Simulation summary

HfRuN2 (P4/mmm) by GGA-PBEsol (remark: without LO-TO splitting) -> highest optical phonon frequency at Γ 482 cm^-1
FeTeSe (Pmn21), +1.5% uniaxial strain along [010], other dimensions held by GGA-PBEsol (remark: without LO-TO splitting) -> highest optical phonon frequency at Γ 287 cm^-1
BiSbSe3, atomically thin sheet by SevenNet-l3i5 (machine-learned potential) (remark: without LO-TO splitting) -> highest optical phonon frequency at Γ 196 cm^-1
ScNbGe4 (No. 97) by PET-OMat-S (machine-learned potential) (remark: without LO-TO splitting) -> highest optical phonon frequency at Γ 318 cm^-1
ordered Ta0.5Nb0.5C (No. 187) by MACE-MPA-0 (machine-learned potential) (remark: without LO-TO splitting) -> highest optical phonon frequency at Γ 479 cm^-1
Rb3Sb (Fm-3m), at 2 GPa by PET-OMat-S+D3(BJ) (machine-learned potential) (remark: without LO-TO splitting) -> highest optical phonon frequency at Γ 102 cm^-1
Bi3SbTe6 (No. 166) by PBE+D3(BJ) (remark: without LO-TO splitting) -> highest optical phonon frequency at Γ 150 cm^-1
Mg3Sb2 (P-3m1), -0.5% biaxial strain in the (11-20) plane by PET-OMat-S (machine-learned potential) (remark: without LO-TO splitting) -> highest optical phonon frequency at Γ 239 cm^-1